Computed values

| crystal | system | functional | remark | initial-state chemical shift of the O 1s binding energy from its mean in the defect-free film [eV] | defect-induced initial-state shift in the O 1s binding energy of the same atom [eV] |
|---|---|---|---|---|---|
| amorphous InGaZnO4 of low density (5.53 g/cm³) | O atom (bonded to 3 In; 2.70 Å from the defect) at an O vacancy (charge 0; the missing O was bonded to 3 In and 1 Ga; nearest metals In at 1.5 Å, Ga at 1.8 Å, In at 2.6 Å, In at 2.7 Å and Ga at 3.2 Å) | DFT-r2SCAN | not checked against measurements; a learned potential made the glass; includes a lasting rearrangement of the glass; with the core hole its sign may differ | 0.03 | 0.29 |